Simulation summary

PbFBr (C2/m)
functional: r²SCAN+rVV10
computed band gap: 3.35 eV

Li2PbF6 (R3)
functional: DFT (PBEsol)
Hill-averaged shear modulus G_H: 17.94 GPa
Hill Young's modulus E_H: 45.10 GPa
elastic constant C11: 64.79 GPa
elastic constant C12: 23.91 GPa
elastic constant C13: 14.84 GPa

CrFe₂Rh (I4/mmm)
functional: PBEsol+DMFT
largest persistent d-electron local moment in the paramagnet: 0.910 Bohr magnetons
largest unscreened (instantaneous) d-shell local moment: 2.239 Bohr magnetons
quasi-particle mass in units of the bare band mass: 2.004

In₄MnPd₅ (P4/mmm)
functional: MS-B86bl
remark: not the ground state; doubtful: it includes the strain energy of another functional's geometry
formation energy: -0.52 eV/atom

vacancy-ordered double perovskite Rb2SeBr6 (Fm-3m), +2.4% uniaxial strain along [111]
functional: hybrid DFT (HSE06)
remark: doubtful
CBM effective mass: 0.43 m_0

W₂CoNiAl₄ (P4/mmm)
functional: DFT (r2SCAN)
cell volume per atom: 13.4 Å³/atom

Ti₂CuAl₂ (I4mm), (001)-plane biaxial strain: +1%
functional: DFT (r2SCAN)
lattice constant a: 2.876 angstrom
c-axis lattice parameter: 18.28 angstrom
D_calc: 4.684 g/cm^3
avg. NN distance r_NN: 2.676 angstrom
minimum first-shell distance around Al: 2.524 angstrom
longest Al bond length in the first coordination shell: 2.876 angstrom

Sc3Pd2Sn4 (P-6)
functional: DFT (r2SCAN)
formation energy: -0.67 eV/atom

Li3Ag2Cu (Amm2), -1% biaxial strain in the (001) plane
functional: DFT (r2SCAN)
longest Ag bond length in the first coordination shell: 2.886 angstrom
lattice strain Δd/d_0 of the (001) planes: 1.094 %

C4H10 (P21/c)
functional: SCC-DFTB+LJ (tight binding)
remark: doubtful
CBM effective mass: 1.24 m_0

Sb₂SSeTe (C2/m)
functional: rev-vdW-DF2
minimum first-shell distance around Te: 2.975 angstrom
longest Te bond length in the first coordination shell: 3.010 angstrom

Sr3Pb5O8 (I4mm)
functional: DFT (r2SCAN)
CBM effective mass: 0.91 m_0

C18H12F4 (P-1)
functional: DFT (LDA)
remark: doubtful: it includes the strain energy of another functional's geometry
formation energy: -0.24 eV/atom

BaSrCa₂Se₈ (P422)
functional: DFT (PBEsol)
remark: doubtful: two programs disagree under PBEsol
CBM effective mass: 0.42 m_0

Ba₄TiRuO₈ (Cmmm), -1.5% uniaxial strain parallel to [010]
functional: v2-sregTM
magnetization M: 0.14 Bohr magnetons per atom

Sr₃Ga₃Ge₂TaO₁₄ (P321), (0001)-plane biaxial strain: +1%
functional: TM
remark: doubtful
harmonic average of the effective mass of holes over crystal directions: 3.169 m_0

Pb2AlNbO6 (Fm-3m)
functional: vdW-DF2
formation energy: -2.49 eV/atom

Cu₂SiSe₃ (Cc), (010)-plane biaxial strain: +0.75%
functional: DFT (r2SCAN)
cell volume per atom: 20.9 Å³/atom

Ti₂SiN (R3̄m), using the Ti₂GeN cell parameters
functional: DFT (r2SCAN)
DOS near E_F (about ±0.2 eV): 0.698 states/eV per atom
Fermi velocity averaged over the Fermi surface: 3.956 10⁵ m/s

C₇H₅BrO₂ (P2₁)
functional: r²SCAN+D3(BJ)
CBM effective mass: 4.14 m_0

Mg₂Sc₆O (Fm3̄m), P = 3 GPa
functional: DFT (r2SCAN)
DOS near E_F (about ±0.2 eV): 0.902 states/eV per atom

Nb₈Co₄SnSb₃ (Cm), (100)-plane biaxial strain: -2.4%
functional: DFT (r2SCAN)
DOS near E_F (about ±0.4 eV): 0.826 states/eV per atom
E(ε) − E(0): 18.93 meV per atom
direction-averaged in-plane stress σ_ip (positive for tension): -3.367 GPa

NbHf₂SiC₄ (P3m1)
functional: MACE-MPA-0 (machine-learned potential)
lowest zone-center optical phonon frequency (negative if imaginary): 50.66 cm⁻¹

HfPt₂SSe₅ (P3m1)
functional: r²SCAN+D3(BJ)
computed band gap: 0.36 eV